LDA predicts that a (100)-oriented surface of Cs2HgClBr3 in Immm (5.4 Å film) has an ionization potential (IP) of 5.72 eV.